Computed values

When a-Y2O3/a-SiO2 interface with a nearby oxygen vacancy (layer: amorphous SiO2, distance from interface 1: 5.6 Å, bonded atoms: 2 Si) is calculated with HSE06 (remark: one site in one model; includes a wider rearrangement of the stack; an unsure charge correction; this method missed its lab check), the thermodynamic transition level ε(+2/0) relative to the valence band maximum of amorphous Y2O3 is 1.67 eV, the trap level (+2/0) below E_C of a-Y2O3 is 3.48 eV, the thermodynamic transition level ε(+2/0) relative to the valence band maximum of amorphous SiO2 is 3.10 eV and the trap level (+2/0) below E_C of a-SiO2 is 4.37 eV.
When the recoil ejection of HfF3 from the surface of reconstructed clean m-HfO2(001) surface, subsequently with O exchanged for 2 F (2.8 per nm²) (30.52 eV recoil along the outward surface normal applied to HfF3 as a unit, bridging ligands included, 4 Hf-O and 3 F-Hf surface bonds, Hf 1.60 Å beneath the topmost atom, 1.06 nm² supercell, T = 0 K, single MD trajectory) is calculated with r2SCAN molecular dynamics, the greatest atomic displacement in the substrate at the instant the recoiling HfF3 escapes is 4.77 Å.
We ran r2SCAN+rVV10 on a silver-for-molybdenum substitution in 3R-MoS2 [R3m] and found that its Bader charge of the Ag atom in charge state +1 is 0.45 e, its Bader charge of the Ag atom in charge state 0 is 0.49 e, its Bader charge of the Ag atom in charge state -1 is 0.49 e and its Bader charge of the Ag atom in charge state -2 is 0.48 e.
When the gas-phase abstraction Cu(P(CH3)3)(acac) + Cl → Cu(P(CH2)(CH3)2)(acac) + HCl (acac: acetylacetonate) is calculated with PW6B95-D3(BJ)//ωB97X-D3(BJ) (remark: the same calculation in ωB97M-V missed its lab check on activation energies; the saddle lies below the separated products), the enthalpic barrier at 298 K from infinitely separated reactants along the doublet reaction path is -54.4 kJ mol⁻¹.
We ran PBEsol on HSE06 geometries on As on Ga's site with added H (charge +1; 8.8 Å into the In0.5Ga0.5As from the interface; nearest its centre are As at 1.0 Å, H at 1.0 Å and As at 2.5 Å) in a stack of Al2O3 on As-terminated In0.5Ga0.5As(001) (remark: atoms' shifts narrowly missed their lab check; one small model of the interface; the alloy is an ordered stand-in) and found that its defect-induced initial-state Ga 2p core-level shift for one atom 4.1 Å from the defect center is 0.27 eV, its defect-induced initial-state Ga 2p core-level shift for one atom 4.2 Å from the defect center is 0.25 eV, its defect-induced initial-state In 3d core-level shift for one atom 4.3 Å from the defect center is 0.27 eV, its defect-induced initial-state In 3d core-level shift for one atom 4.4 Å from the defect center is 0.28 eV, its defect-induced initial-state As 3d core-level shift for one atom 4.4 Å from the defect center is 0.21 eV and its mean defect-induced chemical shift of the arsenic 3d binding energy (initial state, 3 atoms at 4.5 Å from the defect centre) is 0.21 eV.
When the gas-phase reaction of RhCl(CO) with HF giving the oxidative-addition product RhHClF(CO) is calculated with ωB97X-D3(BJ), the Hirshfeld charge of Rh in the first reactant is 0.40 e, the F–H bond length (reacting bond, second reactant) is 0.93 Å, the F-H Mayer BO (reacting bond, reactant 2) is 0.97 and the Hirshfeld charge of the fluorine atom in the second reactant is -0.22 e.
When In migration by the vacancy mechanism in Ru2Al3 [I4/mmm] (on Ru's site, paired with a vacancy of Ru) is calculated with PBEsol on r2SCAN geometries (remark: not checked against measurements), the vacancy–solute binding energy, positive for attraction is 0.34 eV.
When Al on La's site next to F on O's site in hexagonal La2O3 [P-3m1] (charge 0, spin 1/2, on the O site with 6 La at a mean 2.73 Å, about C1 symmetry, nucleus: La with 7 O at 2.33 to 2.87 Å, 3.7 Å from the atom with the most spin) is calculated with DD-PBE0 on HSE06 geometries (remark: the cell is far too small for this state), the integrated spin magnetization in the atom's Voronoi volume is 0.105 electrons.
We ran RPBE on r2SCAN geometries on hafnium diffusion via vacancies in Ni2Si [Pnma] (substitutional on the Ni site, paired with a Ni vacancy, b < a < c setting) (remark: not checked against measurements) and found that its vacancy–solute binding energy, positive for attraction is 0.37 eV.
When an unsupported nanowire of diameter 0.62 nm with its axis along [10-10], made of Ta2N [P-3m1] (12 atoms per unit cell, composition Ta8N4) is calculated with r²SCAN (remark: magnetic here, unlike the bulk, perhaps spuriously), the average change in bond distances from the unrelaxed bulk cut to the optimized geometry is -4.1 % and the max. NW cross-sectional width (nucleus to nucleus) is 4.8 Å.
We ran HSE06 on the phosphorus-phosphorus pair (P_Si–P_Si) in ZrSiO4 [I4_1/amd] (most stable geometry for each charge state) (remark: not checked against measurements) and found that its P_min (q = 0), lowest principal value of the elastic dipole tensor P_ij (P > 0 for expansion) is 3.4 eV, its intermediate principal elastic dipole component, charge 0 (sign convention: positive = expansive) is 4.1 eV and its highest principal component of the elastic dipole tensor, P_max (charge state 0, positive for expansion of the host) is 7.7 eV.
We ran r2SCAN with a full core hole on an O atom (neighbours Ga at 1.83 Å (which has 3 O), Ga at 1.98 Å (5 O), Ga at 2.07 Å (5 O); 2.87 Å from the defect) at an O vacancy (charge 0; the missing O was bonded to 2 Ga and 1 Zn; nearest metals Ga at 1.5 Å, Ga at 1.6 Å, Zn at 1.6 Å, Zn at 3.7 Å and Ga at 3.8 Å) in amorphous Ga-Zn oxide (Ga:Zn = 2:1) (1 eV broadening, energy scale calibrated to ZnO's measured peak) (remark: not checked against measurements; a learned potential made the glass) and found that its peak absorption cross section at the oxygen K edge (1st peak out of 2) is 0.82 Mb and its oxygen K-edge photoabsorption cross section at peak 2 of 2 is 1.11 Mb.
We ran harmonic transition-state theory on r2SCAN+rVV10//rev-vdW-DF2 on the reaction CN* → C* + N* on Sc/Si-terminated ScSi(010) (axes c < a < b) (remark: the same calculation in rev-vdW-DF2 missed its lab check on barriers) and found that its log10 of the forward rate constant in s⁻¹ at 200 °C is -9.2, its log10 of the forward rate constant in s⁻¹ at 300 °C is -5.5 and its log10 of the forward rate constant in s⁻¹ at 400 °C is -2.9.
When an O atom (bonded to 1 In and 2 Ga at 1.82 to 2.04 Å) in amorphous mixed oxide of indium, gallium and zinc in the atomic proportions 1:2:1 (quenched sample no. 8, free of defects) is calculated with LAK on r2SCAN geometries (remark: such values missed their lab check; a learned potential made the glass; the sign means little, as η is near 1), the ¹⁷O quadrupole coupling C_Q (eQV_zz/h) is -3.45 MHz.
When one additional Cl atom incorporated in an amorphous TiSi matrix (ZPE-uncorrected, 2.18, 2.24 and 2.35 Å from nearby titanium atoms, at the highest TS of one cell's lowest-barrier percolating path) is calculated with PBEsol on rescaled r2SCAN geometries (remark: not checked against measurements; a site's energy may be too low, if the glass itself settled; a most stable site has a host atom moved to another place, and a lower one may have been missed; one hop may have a higher saddle; for H in metallic glasses such barriers are mostly above the measured ones; a learned potential made the glass), the activation barrier for diffusion is 2.93 eV.
We ran transition-state theory on RPBE//r2SCAN+rVV10 on the etch step (*Ge)2(*GeH)Ge(OH) + HF(g) → (*Ge)2(*GeH)GeF + H2O(g) (HF replacing OH) on Ge(100)-2×1 with each dimer capped by one OH and one H and all OH aligned along one side of the row (at the Ge (initially O 1.80 Å, Ge 2.44/2.45/2.52 Å) where the 1.80 Å bond breaks, 1.28 nm² cell area) (remark: r2SCAN+rVV10 missed its lab check on barriers) and found that its log₁₀[r(1 Torr, 250 °C)/s⁻¹] for reaction from the gas phase (r per free site) is -0.2, its log₁₀[r(1 Torr, 600 °C)/s⁻¹] for reaction from the gas phase (r per free site) is 0.6, its log10 of the rate constant in s⁻¹ for reaction from the adsorbed state at 25 °C is 0.7, its log10 of the rate constant in s⁻¹ for reaction from the adsorbed state at 250 °C is 5.5 and its log10 of the rate constant in s⁻¹ for reaction from the adsorbed state at 600 °C is 8.1.
We ran RPBE at r2SCAN's lattice on the oxygen-oxygen pair (O_i–O_i) in ordered Hf0.5Zr0.5O2 [Pc] (polar orthorhombic phase, alternating Hf and Zr (001) planes, 0 charge state, 3-fold coordinated O site, C1 symmetry) (remark: the structure may be metastable in r2SCAN) and found that its smallest bond length r(O–O) in the defect center is 1.466 Å and its d(O–O), 2nd shortest at the defect is 1.469 Å.
We ran LAK on r2SCAN geometries on an O atom (bonded to 1 In and 2 Ga; 3.67 Å from the defect) at interstitial H (charge -1; as a hydroxyl; nearest metals In at 2.6 Å, In at 2.7 Å, Ga at 2.7 Å, In at 2.8 Å and In at 3.0 Å) in amorphous In-Ga-Zn oxide (In:Ga:Zn = 2:1:2) (remark: such values missed their lab check; a learned potential made the glass; it may ionize in a larger cell; metals trap two of the electrons, and in HSE06 such forms are almost never as stable as charge +1; includes a lasting rearrangement of the glass) and found that its ¹⁷O quadrupole coupling C_Q (eQV_zz/h) is 4.91 MHz.
We ran RPBE on a Si dangling bond (backed by three Si, a centre of the Pb family) near the interface of SiO2 on Si(001) (0.9 Å into the Si from interface 1, total charge 0, reaction: Si-Cl + H2O → Si-OH + HCl) (remark: one path at one site in one model; the products have a lower arrangement; not checked against measurements) and found that its ΔE of the final state (reference: passivated site alone at q = 0 and free H2O) is 2.06 eV.
When Ag on In's site in bixbyite In2O3 [Ia-3] (on the In site with 6 O neighbours at a mean 2.19 Å, net spin 1 μB at charge +1 and 0 μB at charge 0, in a metastable form at charge +1) is calculated with HISS + one-dimensional multiphonon theory with HSE06 coupling (remark: other routes probably dominate; depends on where the coupling is taken; such values missed their lab check badly, and real capture can be far faster), the electron capture cross section by direct multiphonon emission at 300 K for the defect in charge state +1 is 5.9e-22 cm².
We ran ωB97M-V//ωB97X-D3(BJ) on the exchange reaction HfH3(CH3O)(g) + BH3(g) → HfH4(g) + BH2OCH3(g) (remark: not checked against measurements) and found that its enthalpy change of the reaction at 298 K is 66.8 kJ mol⁻¹, its Δ_rG(100 °C, 1 bar) is 69.6 kJ mol⁻¹, its Δ_rG(200 °C, 1 bar) is 70.0 kJ mol⁻¹, its Δ_rG(300 °C, 1 bar) is 70.4 kJ mol⁻¹ and its Δ_rG(400 °C, 1 bar) is 70.7 kJ mol⁻¹.
We ran LAK on r2SCAN geometries on a Ga atom (bonded to 6 O at 1.90 to 2.21 Å) in amorphous mixed oxide of indium, gallium and zinc in the atomic proportions 1:4:1 (quenched sample no. 8, free of defects) (remark: such values missed their lab check; a learned potential made the glass) and found that its ⁷¹Ga quadrupolar coupling constant C_Q is 26.5 MHz.
When the Si2H6 + bare TiN(111) (Ti-terminated) system (molecular adsorption, coverage 1.08 nm⁻²) is calculated with r2SCAN+rVV10 (remark: the slab's magnetism is unchecked; the slab's magnetism is probably much exaggerated; at best metastable, as a reacted form is lower in r2SCAN+rVV10), the distortion energy of the surface on adsorption is 0.06 eV, the molecular deformation energy on adsorption is 2.37 eV, the adsorbate-slab interaction energy, excluding deformation energies is -4.40 eV and the nonlocal correlation contribution to the adsorption energy (dispersion) is -0.31 eV.
When a C atom (bonded to H, 2 C and Ru; one of 7 alike) of intact adsorbed RuCp2 on adsorbate-free β-Si3N4(0001) (0.67 nm⁻² coverage) is calculated with HSE06 ΔSCF on r2SCAN+rVV10 geometries (remark: its lab check passed, but had no case like this; the surface is metastable, as it has a lower form; partly dissociated, with a bond stretched by over 18%), the C 1s BE (vs. E_vac of the adsorbate-free surface, one-point calibration to experiment) is 290.98 eV.
When a palladium-for-silicon substitution in MoSi2 [I4/mmm] is calculated with optB86b-vdW on r2SCAN geometries (remark: not checked against measurements; may not be converged with the cell's size), the Pd impurity formation energy, referenced to bulk Pd and bulk Si is 2.00 eV.
We ran HSE06 on r2SCAN+rVV10 geometries on 2H-WSe2 (P63/mmc) with Hf on 4.17% of the W sites (6.7×10²⁰ cm⁻³) (bulk layered crystal, periodic array of neutral dopants, at the undoped r2SCAN+rVV10 lattice, no spin-orbit coupling) (remark: not checked against measurements; its carriers are neither clearly free nor bound; the valence band edge is ill-defined) and found that its calculated mean energy of the in-gap impurity band above the valence band maximum is 0.08 eV, its calculated lower edge of the in-gap impurity band relative to the VBM is 0.04 eV, its calculated upper edge of the in-gap impurity band relative to the VBM is 0.23 eV, its degree of filling of the impurity band in the forbidden gap is 24 %, its Hf character of the in-gap impurity band is 11 % and its projection of the in-gap impurity band onto the atoms adjacent to Hf is 11 %.
We ran RPBE on a perfect crystal of fcc Cu (pulled normal to (117) at 0 K with the lateral lattice held and no shear, in its smallest cell, which allows no slip, tension positive) and found that its normal stress at 18% strain is 16.8 GPa, its normal stress at 21% strain is 17.9 GPa, its normal stress at 24% strain is 18.7 GPa, its normal stress at 27% strain is 19.1 GPa, its normal stress at 30% strain is 19.3 GPa and its normal stress at 33% strain is 19.3 GPa.
When the reaction Rh(EtCp)(cod)* → Rh(cod)* + (EtCp)* on Rh(211) precovered with 1.1 (EtCp) per nm² (1.78 nm² cell, cod: 1,5-cyclooctadiene) is calculated with harmonic transition-state theory on RPBE//rev-vdW-DF2 (remark: an adsorbate's ring lies on the surface, and has nearly left its metal; may be too fast, as any rise to the separated fragments isn't counted; the reactant is unbound in this method, so this means little), the log10 of the forward rate constant in s⁻¹ at 200 °C is 2.9, the log10 of the forward rate constant in s⁻¹ at 300 °C is 4.6 and the log10 of the forward rate constant in s⁻¹ at 400 °C is 5.8.
We ran binary-encounter-Bethe (BEB) theory on G0W0 levels//ωB97X-D3(BJ) on gaseous TaOF3 (name: trifluorooxotantalum) (remark: not checked against measurements) and found that its Maxwellian electron-impact ionization rate coefficient at T_e = 2 eV is 4.1e-17 m³/s, its Maxwellian electron-impact ionization rate coefficient at T_e = 3 eV is 5.7e-16 m³/s, its Maxwellian electron-impact ionization rate coefficient at T_e = 5 eV is 5.6e-15 m³/s and its Maxwellian electron-impact ionization rate coefficient at T_e = 10 eV is 4e-14 m³/s.
We ran optB88-vdW//rev-vdW-DF2 on the reaction Ta((CH3)3CN)(N(CH3)2)3* → Ta(N(CH3)2)3* + (CH3)3CN* on N-terminated ε-TaN(10-11) (remark: the same calculation in rev-vdW-DF2 missed its lab check; a much lower path may exist) and found that its E_TS − E_IS, with the adsorbed reactant as initial state is 1.15 eV and its transition-state energy referenced to the vapor-phase reactant is -3.16 eV.
When a surface Ti atom (bonded to 5 O, and to F of the adsorbate; 0.7 Å below the adsorbate-free surface's top heavy atom; one of 2 alike) beside intact adsorbed MoF6 on bare anatase TiO2(101) (coverage 0.86 per nm²) is calculated with r2SCAN+rVV10 (remark: at best metastable, as a reacted form is lower), the shortest Ti-O bond distance is 1.82 Å, the maximum Ti–O bond length is 2.11 Å and the Ti(surface)-F(adsorbate) bond distance is 2.06 Å.
We ran RPBE//rev-vdW-DF2 on the reaction 2 Ni(CH2CHCH2)Cp(g) + 7 Al(C2H5)3(g) → Ni2Al3(s) + 2 Al(CH2CHCH2)(C2H5)2(g) + 2 AlCp(g) + 17 C2H4(g) + 17/2 H2(g) (remark: this method missed its lab check, putting depositions too far uphill) and found that its electronic energy change of the reaction, ΔE is 10.61 eV, its reaction free energy at 200 °C with each gas at 1 bar is -4.24 eV, its reaction free energy at 300 °C with each gas at 1 bar is -6.84 eV and its reaction free energy at 400 °C with each gas at 1 bar is -9.41 eV.